Simulation summary

We ran DD-PBE0 on HSE06 geometries on a nearest-neighbor Sc_Ga–Fᵢ pair in GaN (charge 0, spin 1/2, about Cs symmetry, nucleus: Ga with 4 N at 1.94 to 1.95 Å, 4.15 Å from the atom with the most spin, mean of 2 alike) (remark: this charge is never the stable one) and found that its CQ(⁶⁹Ga) is -1.17 MHz and its ∫(ρ↑ − ρ↓) dV over the atom's Voronoi cell is 0.003 electrons. When a nearest-neighbor Mg_Ga–Sn_Ga pair in β-Ga₂O₃ (C2/m) (charge +1, spin 1/2, on the Ga site with 6 O at a mean 2.00 Å and the Ga site with 6 O at a mean 2.00 Å, about C1 symmetry, nucleus: Ga with 6 O at 1.93 to 2.09 Å, 2.09 Å from the atom with the most spin) is calculated with r²SCAN on HSE06 geometries, the CQ(⁶⁹Ga) is 16.0 MHz and the ∫(ρ↑ − ρ↓) dV over the atom's Voronoi cell is -0.006 electrons.